Calculated properties

[HSE06-D3(BJ)//r2SCAN+rVV10] (111) surface of silicon with one H atop every top-layer Si atom, etch step (*Si)SiBr3 → *SiBr + SiBr2(g) (SiBr2 leaving), 1.15 nm² supercell (remark: not checked against measurements): E_rxn to the adsorbed product state = 1.49 eV
[HSE06-D3(BJ)//r2SCAN+rVV10] H/4H-SiC(0001) (one H on every first-layer Si), reaction Si-H* + BuSH → Si-SBu* + H2 (BuSH = butanethiol), surface cell area 0.98 nm² (remark: not checked against measurements; on the hexagonally stacked one of this polytype's two terraces): E(adsorbed products) − E(separated reactants) = -0.67 eV, energy of the separated products relative to the separated reactants = -0.61 eV, energy of desorption of the volatile product = 0.06 eV
[optB88-vdW//rev-vdW-DF2] NH3* + I* → NH2* + HI* on Al-terminated Al3Ti(110) (remark: not checked against measurements): ΔrE for separately adsorbed species = 1.01 eV
[RPBE//rev-vdW-DF2] the reaction HCHO* → HCO* + H* on Si-terminated MnP-type RhSi(011) (axes b < a < c) (remark: not checked against measurements): ΔrE for separately adsorbed species = 0.39 eV
[r2SCAN+rVV10//rev-vdW-DF2] SiCl2I* dissociation to SiClI* and Cl* on C54-phase TiSi2(131) with mixed Si/Ti termination (indexed with a < b < c) (remark: not checked against measurements): ΔrE for separately adsorbed species = -1.35 eV
[r2SCAN+rVV10] phosphosilicate glass (PSG) with P:Si = 1:8 (Si32P4O74 model), reaction P-O + NH3 → P-NH2 + H-O of one molecule with one P-O bond, for cleavage of one 1.59 Å bond selected for a low transition-state energy, where the attacked P has 4 O neighbors and the departing O has 2 P neighbors, with an P–O–P angle of 132° (remark: this method missed its lab check on reaction energies; the glass is a bond-switching model): energy of reaction from the separated gas molecule and glass, negative when energetically favored = -0.11 eV
[ωB97M-V//r2SCAN+rVV10] amorphous Al2O3 with 7.2 OH/nm², reaction SiHCl3 → SiHCl2* + Cl*, surface cell area 1.11 nm² (remark: not checked against measurements; a product has no bond to the surface, and might desorb; one patch of a glass that a learned potential made; other bonds change too; the slab has a lower form): E(adsorbed products) − E(separated reactants) = -1.23 eV
[rev-vdW-DF2//r2SCAN+rVV10] bare Ru(0001), reaction AlMe3 → C3H8Al* + H* (by C-H scission; AlMe3 = trimethylaluminium) at a full inhibitor layer of butanethiol (bound by BuSH → C4H9S* + ½ H2; 5.7 per nm²), less one molecule per cell,, 1.57 nm² cell (remark: not checked against measurements; other bonds change too): E(adsorbed products) − E(separated reactants) = -1.35 eV
[r2SCAN+rVV10//rev-vdW-DF2] the reaction MoO(NH3)Cl3* → MoO(HCl)(NH2)Cl2* on Mo/N-terminated β-Mo2N(001) (remark: this method puts whole depositions too far uphill): ΔrE for separately adsorbed species = 1.16 eV
[r2SCAN+rVV10] amorphous HfO2 with 6.7 OH/nm², reaction O-H* + Hf(MeCp)2Me2 → O-Hf(MeCp)Me2* + MeCpH (Hf(MeCp)2Me2 = dimethylbis(methylcyclopentadienyl)hafnium) at a full inhibitor layer of aniline (bound by aniline + OH* → C6H6N* + H2O; 4.2 per nm²), less one molecule per cell,, surface cell area 1.19 nm² (remark: not checked against measurements; a surface atom is drawn up, over an unknown barrier; one patch of a glass that a learned potential made): E(adsorbed products) − E(separated reactants) = 1.77 eV, energy of the separated products relative to the separated reactants = 0.96 eV
[optB88-vdW//rev-vdW-DF2] CoCl2* + Al* → AlCl* + CoCl* on the Al/Co-terminated CoAl(110) surface (remark: this method puts whole depositions too far uphill; the program warned about an electronic state): ΔrE for separately adsorbed species = -1.12 eV
[r2SCAN+rVV10] a-Si3N4 with 4.3 NH2/nm² and 4.3 NH/nm², reaction N-H* + BCl3 → N-BCl2* + HCl, surface cell area 1.16 nm² (remark: not checked against measurements; its edge-sharing tetrahedra may be unusually reactive; one patch of a glass that a learned potential made; the slab has a lower form): energy of the separated products relative to the separated reactants = -0.54 eV
[r2SCAN+rVV10//rev-vdW-DF2] SiHI(ads) → SiH(ads) + I(ads) on TiSi(210) (Si termination, b < c < a setting) (remark: not checked against measurements): ΔrE for separately adsorbed species = 0.15 eV
[rev-vdW-DF2] SiF3CH3* → SiF2CH3* + F* on Ru/Si-terminated RuSi(110) with the CsCl structure (remark: not checked against measurements): ΔrE for separately adsorbed species = -0.01 eV
[RPBE//r2SCAN+rVV10] Cl-terminated Ge(100)-(2×1), one Cl per dimer atom, etch step (*Ge)2GeCl2 → the surface without it + GeCl2(g) (GeCl2 leaving; once the site has reacted with 1 Cl2), 1.28 nm² supercell (remark: r2SCAN+rVV10 missed its lab check on desorption; includes the strain of a crowded layer): overall reaction energy to the desorbed products = -1.20 eV, E_des(product) = -0.74 eV
[optB88-vdW//rev-vdW-DF2] *CHCOH → *CCOH + *H over Cu(111) (remark: not checked against measurements): ΔrE for separately adsorbed species = 0.84 eV
[RPBE//r2SCAN+rVV10] clean (110) surface of NiAl, reaction RuCp2 → Ru(C5H5)* + C5H5* (RuCp2 = bis(cyclopentadienyl)ruthenium), surface cell area 0.92 nm² (remark: not checked against measurements; other bonds change too): energy change from isolated reactants to adsorbed products, surface annealed = 1.34 eV
[RPBE//r2SCAN+rVV10] W(110)-(2×1)-O (0.5 ML, threefold hollow sites), reaction aniline → C6H6N* + H* (by C-H scission, on the surface's metal atoms), surface cell area 1.13 nm² (remark: not checked against measurements): E(adsorbed products) − E(separated reactants) = 0.76 eV
[RPBE//rev-vdW-DF2] B2(a) → 2 B(a), CoSi(100), Co/Si termination (remark: not checked against measurements; the surface itself rearranges): ΔrE for separately adsorbed species = 1.83 eV
[optB88-vdW//rev-vdW-DF2] CCHCHCHC* → CHCHC* + CHC* on Al-terminated γ-TiAl(110) (remark: not checked against measurements): ΔrE for separately adsorbed species = 0.50 eV
[RPBE//rev-vdW-DF2] reaction cyclo[CH2CH2CHCHCH]* → CpH* + H* on Sc/Si-terminated ScSi(010) (axes c < a < b) (remark: not checked against measurements): ΔrE for separately adsorbed species = 0.34 eV
[optB88-vdW//rev-vdW-DF2] *CH3CH2CH → *CH3CH2C + *H over Mo(110) (remark: not checked against measurements): ΔrE for separately adsorbed species = -0.77 eV
[r2SCAN+rVV10//rev-vdW-DF2] the reaction Ta((CH3)3CN)(N(CH3)2)* → Ta(N(CH3)2)* + (CH3)3CN* on Al-terminated Al3Ta(110) (remark: this method puts whole depositions too far uphill): ΔrE for separately adsorbed species = 1.07 eV
[optB88-vdW//rev-vdW-DF2] Ti(NH)Cl* dissociation into TiCl* and NH* on the N/Ti-terminated TiN(100) surface (remark: this method puts whole depositions too far uphill): ΔrE for separately adsorbed species = 2.40 eV